{"formula": "a-SiO2 slab with 4.1 surface OH per nm²", "case": "reaction O-[C3H9Si]* + ZrCl4 → O-ZrCl3* + [C3H9Si]Cl at a full inhibitor layer of (dimethylamino)trimethylsilane (bound by SiMe3(NMe2) + H* → SiC3H9* + C2H7N; 2.8 per nm²), less one molecule per cell,, 1.45 nm² slab cell, gas phase at 10 Pa", "xc": "transition-state theory on rev-vdW-DF2//r2SCAN+rVV10", "remark": "not checked against measurements; one patch of a glass that a learned potential made; the slab has a lower form; with estimated vibrations", "log10 of the net rate per site in s⁻¹, ignoring competing reactions (150 °C)": -11.7, "log10 of the net rate per site in s⁻¹, ignoring competing reactions (250 °C)": -9.5, "log10 of the net rate per site in s⁻¹, ignoring competing reactions (350 °C)": -8.1}
{"formula": "a-Al2O3 slab with 7.2 surface OH per nm²", "case": "reaction [C4H10O3P]* + Mo(cht)(CO)3 → [C4H10O3P]Mo(cht)(CO)2* + CO (Mo(cht)(CO)3 = tricarbonyl(cycloheptatriene)molybdenum) at a full inhibitor layer of butylphosphonic acid (bound by BuPO3H2 + OH* → PC4H10O3* + H2O; 5.4 per nm²), 1.11 nm² slab cell, gas phase at 10 Pa", "xc": "transition-state theory on optB88-vdW//r2SCAN+rVV10", "remark": "not checked against measurements; a higher saddle may lie on the way; from a constrained structure, not a true saddle; one patch of a glass that a learned potential made; the reference layer relaxed to a lower form; the slab has a lower form; with estimated vibrations", "log10 of the net rate per site in s⁻¹, ignoring competing reactions (150 °C)": -25.1, "log10 of the net rate per site in s⁻¹, ignoring competing reactions (250 °C)": -20.7, "log10 of the net rate per site in s⁻¹, ignoring competing reactions (350 °C)": -17.7}
{"formula": "bare tungsten(110)", "case": "reaction HfCl4 → HfCl3* + Cl* at a full inhibitor layer of 3-hexyne (bound by hexyne → C6H9* + ½ H2; 3.4 per nm²), 1.48 nm² slab cell, gas phase at 10 Pa", "xc": "transition-state theory on r2SCAN+rVV10", "remark": "not checked against measurements; the product can fall back, so it assumes a further step that takes 1 s; the top may be a constrained point on the way into the layer; with estimated vibrations", "log10 of the net rate per site in s⁻¹, ignoring competing reactions (150 °C)": -23.1, "log10 of the net rate per site in s⁻¹, ignoring competing reactions (250 °C)": -21.3, "log10 of the net rate per site in s⁻¹, ignoring competing reactions (350 °C)": -20.1}
{"formula": "monoclinic ZrO2(-111), hydroxylated (4.5 bridging OH per nm²)", "case": "reaction O-[C3H9Si]* + Ru(EtCp)2 → O-Ru(EtCp)* + [C3H9Si]EtCp (Ru(EtCp)2 = bis(ethylcyclopentadienyl)ruthenium) at a full inhibitor layer of (dimethylamino)trimethylsilane (bound by SiMe3(NMe2) + H* → SiC3H9* + C2H7N; 3.0 per nm²), less one molecule per cell,, 1.33 nm² slab cell, gas phase at 10 Pa", "xc": "transition-state theory on r2SCAN+rVV10", "remark": "not checked against measurements; from a constrained structure, not a true saddle; the final products' energy is unknown; with estimated vibrations", "log10 of the net rate per site in s⁻¹, ignoring competing reactions (150 °C)": -52.3, "log10 of the net rate per site in s⁻¹, ignoring competing reactions (250 °C)": -42.7, "log10 of the net rate per site in s⁻¹, ignoring competing reactions (350 °C)": -36.1}
{"formula": "bare ruthenium(0001)", "case": "reaction Hf(OtBu)4 → Hf(OtBu)3* + OtBu* (Hf(OtBu)4 = tetrakis(tert-butoxo)hafnium) at a full inhibitor layer of acetic acid (bound by AcOH → C2H3O2* + ½ H2; 7.6 per nm²), less one molecule per cell,, 1.57 nm² slab cell, gas phase at 10 Pa", "xc": "transition-state theory on r2SCAN+rVV10", "remark": "not checked against measurements; from a constrained structure, not a true saddle; the final products' energy is unknown; with estimated vibrations", "log10 of the net rate per site in s⁻¹, ignoring competing reactions (150 °C)": -35.8, "log10 of the net rate per site in s⁻¹, ignoring competing reactions (250 °C)": -30.0, "log10 of the net rate per site in s⁻¹, ignoring competing reactions (350 °C)": -26.0}
{"formula": "Si(100)-(2×1) with two Cl per dimer, one on each dimer atom", "case": "reaction Cl* + Si2H6 → SiH3* + SiH3Cl, 1.18 nm² slab cell, gas phase at 10 Pa", "xc": "transition-state theory on rev-vdW-DF2//r2SCAN+rVV10", "remark": "this method missed its lab check on sticking probabilities; a higher saddle may lie on the way; a lower, reacted state exists; the saddle covers only part of the step; with estimated vibrations", "log10 of the net rate per site in s⁻¹, ignoring competing reactions (150 °C)": -24.4, "log10 of the net rate per site in s⁻¹, ignoring competing reactions (250 °C)": -19.7, "log10 of the net rate per site in s⁻¹, ignoring competing reactions (350 °C)": -16.4, "log10 of the net rate per site in s⁻¹, ignoring competing reactions (450 °C)": -14.0}
{"formula": "β-Si3N4(0001) surface terminated with 6.0 OH nm⁻² and 6.0 NH nm⁻²", "case": "reaction O-H* + hexyne → O-(hexyne·H)* (hexyne = 3-hexyne), 1.50 nm² slab cell, gas phase at 10 Pa", "xc": "transition-state theory on HSE06-D3(BJ)//r2SCAN+rVV10", "remark": "r2SCAN+rVV10 missed its lab check on sticking probabilities; the slab has a lower form", "log10 of the net rate per site in s⁻¹, ignoring competing reactions (150 °C)": -15.4, "log10 of the net rate per site in s⁻¹, ignoring competing reactions (250 °C)": -12.5, "log10 of the net rate per site in s⁻¹, ignoring competing reactions (350 °C)": -10.5, "log10 of the net rate per site in s⁻¹, ignoring competing reactions (450 °C)": -9.0}
{"formula": "a-HfO2 slab with 6.7 surface OH per nm²", "case": "reaction O-H* + HfI4 → O-HfI3* + HI at a full inhibitor layer of bis(dimethylamino)dimethylsilane (bound by SiMe2(NMe2)2 + H* → SiC4H12N* + C2H7N; 1.7 per nm²), 1.19 nm² slab cell, gas phase at 10 Pa", "xc": "transition-state theory on HSE06-D3(BJ)//r2SCAN+rVV10", "remark": "not checked against measurements; an unconfirmed saddle; includes a rearrangement of the surface; one patch of a glass that a learned potential made; other bonds change too; with estimated vibrations", "log10 of the net rate per site in s⁻¹, ignoring competing reactions (150 °C)": 4.0, "log10 of the net rate per site in s⁻¹, ignoring competing reactions (250 °C)": 3.9, "log10 of the net rate per site in s⁻¹, ignoring competing reactions (350 °C)": 3.9}
{"formula": "a-TiO2 slab with 4.1 surface OH per nm²", "case": "reaction [C4H10O3P]H* + Hf(NMe2)4 → [C4H10O3P]Hf(NMe2)3* + HNMe2 (Hf(NMe2)4 = tetrakis(dimethylamido)hafnium) at a full inhibitor layer of butylphosphonic acid (bound by BuPO3H2 + OH* → PC4H10O3* + H2O; 3.4 per nm²), 1.46 nm² slab cell, gas phase at 10 Pa", "xc": "transition-state theory on rev-vdW-DF2//r2SCAN+rVV10", "remark": "not checked against measurements; from a constrained structure, not a true saddle; one patch of a glass that a learned potential made; the separated products may be too high; with estimated vibrations", "log10 of the net rate per site in s⁻¹, ignoring competing reactions (150 °C)": 3.9, "log10 of the net rate per site in s⁻¹, ignoring competing reactions (250 °C)": 2.2, "log10 of the net rate per site in s⁻¹, ignoring competing reactions (350 °C)": 0.9}
{"formula": "a-Ta2O5 slab with 4.7 surface OH per nm²", "case": "reaction O-H* + MoOF4 → O-MoF4(OH)*, 1.27 nm² slab cell, gas phase at 10 Pa", "xc": "transition-state theory on r2SCAN+rVV10", "remark": "this method missed its lab check on sticking probabilities; a lower path may exist; a proton moves first, over the path's highest saddle; includes a surface proton's move; one patch of a glass that a learned potential made; other bonds change too; the product can fall back, so it assumes a further step that takes 1 s; the slab has a lower form", "log10 of the net rate per site in s⁻¹, ignoring competing reactions (150 °C)": -2.2, "log10 of the net rate per site in s⁻¹, ignoring competing reactions (250 °C)": -1.7, "log10 of the net rate per site in s⁻¹, ignoring competing reactions (350 °C)": -1.8, "log10 of the net rate per site in s⁻¹, ignoring competing reactions (450 °C)": -3.3}
{"formula": "bare copper(111)", "case": "reaction Ru(EtCp)2 → Ru(EtCp)* + EtCp* (Ru(EtCp)2 = bis(ethylcyclopentadienyl)ruthenium) at a full inhibitor layer of CF3COOH (bound by CF3COOH → C2O2F3* + ½ H2; 6.1 per nm²), less one molecule per cell,, 1.48 nm² slab cell, gas phase at 10 Pa", "xc": "transition-state theory on r2SCAN+rVV10", "remark": "not checked against measurements; a surface atom is drawn up, over an unknown barrier; from a constrained structure, not a true saddle; the adsorbed precursor is ionized, so this holds only at about one per cell; the final products' energy is unknown; the inhibitors move aside, over an unknown barrier; with estimated vibrations", "log10 of the net rate per site in s⁻¹, ignoring competing reactions (150 °C)": -41.9, "log10 of the net rate per site in s⁻¹, ignoring competing reactions (250 °C)": -34.0, "log10 of the net rate per site in s⁻¹, ignoring competing reactions (350 °C)": -28.6}
{"formula": "amorphous MoO3 with 4.1 OH/nm² (model of the native oxide on Mo)", "case": "reaction Hf(NMe2)4 → Hf(NMe2)3* + NMe2* (Hf(NMe2)4 = tetrakis(dimethylamido)hafnium) at a full inhibitor layer of (dimethylamino)trimethylsilane (bound by SiMe3(NMe2) + H* → SiC3H9* + C2H7N; 2.7 per nm²), 1.46 nm² slab cell, gas phase at 10 Pa", "xc": "transition-state theory on optB88-vdW//r2SCAN+rVV10", "remark": "not checked against measurements; a surface atom is drawn up, over an unknown barrier; from a constrained structure, not a true saddle; one patch of a glass that a learned potential made; the product can fall back, so it assumes a further step that takes 1 s; with estimated vibrations", "log10 of the net rate per site in s⁻¹, ignoring competing reactions (150 °C)": -8.0, "log10 of the net rate per site in s⁻¹, ignoring competing reactions (250 °C)": -9.5, "log10 of the net rate per site in s⁻¹, ignoring competing reactions (350 °C)": -10.6}
{"formula": "bare Mo(110)", "case": "reaction [C4H9S]* + SiH2(NEt2)2 → NEt2* + [C4H9S]SiH2(NEt2) (SiH2(NEt2)2 = bis(diethylamino)silane) at a full inhibitor layer of butanethiol (bound by BuSH → C4H9S* + ½ H2; 5.9 per nm²), 1.54 nm² cell, gas at 10 Pa", "xc": "transition-state theory on optB88-vdW//r2SCAN+rVV10", "remark": "not checked against measurements; a structure isn't fully relaxed; from a constrained structure, not a true saddle; the final products' energy is unknown; with estimated vibrations", "log10 of the net rate per site in s⁻¹, ignoring competing reactions (150 °C)": -83.3, "log10 of the net rate per site in s⁻¹, ignoring competing reactions (250 °C)": -68.0, "log10 of the net rate per site in s⁻¹, ignoring competing reactions (350 °C)": -57.6}
{"formula": "wurtzite CoO(0001) with 5.7 bridging OH per nm² (a model of cobalt's native oxide)", "case": "reaction HfCl4 → HfCl3* + Cl* at a full inhibitor layer of aniline (bound by aniline + OH* → C6H6N* + H2O; 3.6 per nm²), 1.40 nm² cell, gas at 10 Pa", "xc": "transition-state theory on r2SCAN+rVV10", "remark": "not checked against measurements; from a constrained structure, not a true saddle; other bonds change too; the constraint may raise the top; with estimated vibrations", "log10 of the net rate per site in s⁻¹, ignoring competing reactions (150 °C)": 4.2, "log10 of the net rate per site in s⁻¹, ignoring competing reactions (250 °C)": 4.1, "log10 of the net rate per site in s⁻¹, ignoring competing reactions (350 °C)": 4.0}
{"formula": "Cu2O(100) with 5.6 bridging OH per nm² (a model of copper's native oxide)", "case": "reaction O-H* + Hf(MeCp)2Me(OMe) → O-Hf(MeCp)2(OMe)* + CH4 (Hf(MeCp)2Me(OMe) = methoxo(methyl)bis(methylcyclopentadienyl)hafnium), 1.43 nm² cell, gas at 10 Pa", "xc": "transition-state theory on rev-vdW-DF2//r2SCAN+rVV10", "remark": "this method missed its lab check on sticking probabilities; with estimated vibrations", "log10 of the net rate per site in s⁻¹, ignoring competing reactions (150 °C)": -4.1, "log10 of the net rate per site in s⁻¹, ignoring competing reactions (250 °C)": -4.0, "log10 of the net rate per site in s⁻¹, ignoring competing reactions (350 °C)": -4.0, "log10 of the net rate per site in s⁻¹, ignoring competing reactions (450 °C)": -3.9}
{"formula": "clean TiN(100) surface", "case": "reaction BuNH2 → C4H10N* + H* (by C-H scission, with the H going to the surface's N; BuNH2 = butylamine), 1.16 nm² slab cell, gas phase at 10 Pa", "xc": "transition-state theory on optB88-vdW//r2SCAN+rVV10", "remark": "r2SCAN+rVV10 missed its lab check on sticking probabilities; the product can fall back, so it assumes a further step that takes 1 s; with estimated vibrations", "log10 of the net rate per site in s⁻¹, ignoring competing reactions (150 °C)": -15.0, "log10 of the net rate per site in s⁻¹, ignoring competing reactions (250 °C)": -13.8, "log10 of the net rate per site in s⁻¹, ignoring competing reactions (350 °C)": -13.8, "log10 of the net rate per site in s⁻¹, ignoring competing reactions (450 °C)": -13.8}